The (110) surface plane of Ni₂PdPtFe₂ (No. 123) (11.1 Å film) was studied in GGA-PBEsol, where its workfunction equals 4.96 eV.
The (110) surface plane of Co₄WTi₅ (No. 123) (8.5 Å film) was studied in r²SCAN+rVV10, where its workfunction equals 4.39 eV.
Within r²SCAN, a (110) film of CaYIr (about 7 Å thick, with Sr for the outermost Ca) is found to have a workfunction of 2.72 eV.
Within HSE, a film with its surfaces parallel to the (100) planes of ZnAu₅Sr (about 11 Å thick, with Ag for the outermost Au) is found to have a workfunction of 3.98 eV.
The (112̄0) surface plane of Cu₂CaAs₂ (No. 164) (4.0 Å film) was studied in r²SCAN+SOC, where its workfunction equals 4.22 eV.
The (100) surface plane of NiPtFe₂ (No. 139) (7.3 Å film) was studied in HSE, where its workfunction equals 4.43 eV.
Within mBEEF, the (11-20) surface of VW3CN3 (P3m1) (7.1 Å film) is found to have a workfunction of 4.75 eV.
Within HSE12s, the (100) surface plane of Ag₃Au₄Pd (No. 139) (4.0 Å film) (remark: doubtful) is found to have a workfunction of 4.76 eV.
Within HSE12s, the (112̄0) surface plane of CrAuTe₂ (No. 166) (3.9 Å film) (remark: doubtful: this k-mesh is coarse for a metal) is found to have a workfunction of 5.81 eV.
Within HSE, a (100) film of Pt2Al (about 11 Å thick, with Ir for the outermost Pt) is found to have a workfunction of 4.66 eV.
Within r²SCAN, a (10-10) film of Mg6MnGa2 (about 14 Å thick (on the ordered crystal's own axes), with Al for the outermost Ga) is found to have a workfunction of 3.95 eV.
Within HSE, the (101) surface plane of Pd₃Mn₂ (No. 139) (9.0 Å film) (remark: not the ground state) is found to have a workfunction of 3.94 eV.
A (100) film of Pd8SbTe2 (about 7 Å thick (on the ordered crystal's own axes), with S for the outermost Te) was studied in r²SCAN, where its workfunction equals 4.80 eV.
The (001) surface plane of GaO (gallium monoxide) (No. 92) (6.7 Å film) was studied in vdW-DF, where its workfunction equals 5.56 eV.
The (110) surface plane of ZnLa₂Ca (No. 99) (5.2 Å film) was studied in r²SCAN+SOC, where its workfunction equals 2.78 eV.
Within r²SCAN, the (110) surface plane of InMgLi₂ (No. 225) (11.7 Å film) is found to have a workfunction of 3.79 eV.
Within rVV10, a 2D sheet of Ti₂TaHfSe₈ (No. 8) (1 layer) is found to have a workfunction of 5.22 eV.
A 2D sheet of WNbS₂Te₂ (No. 8) (1 layer) was studied in HSE06+D3(BJ) (remark: doubtful), where its workfunction equals 5.14 eV.
The (110) surface plane of Al₅Co₄V (No. 123) (5.9 Å film) was studied in GGA-PBEsol (remark: doubtful), where its workfunction equals 4.77 eV.
Within HSE, a (110) film of Ru2Rh2NiAl5 (about 8 Å thick) is found to have a workfunction of 4.80 eV.
The (010) surface plane of W₂VSi₆ (No. 71) (7.8 Å film) was studied in r²SCAN+rVV10, where its workfunction equals 4.53 eV.
Within MS1, the (001) surface plane of FeCa₃N₃ (No. 63) (5.0 Å film) is found to have a workfunction of 2.89 eV.
The (101) surface plane of AlCr₅ (No. 123) (8.2 Å film) was studied in r²SCAN (remark: doubtful), where its workfunction equals 3.85 eV.
A (110) film of Y3Zn2Ga (about 8 Å thick, with In for the outermost Ga) was studied in mBEEF, where its workfunction equals 3.84 eV.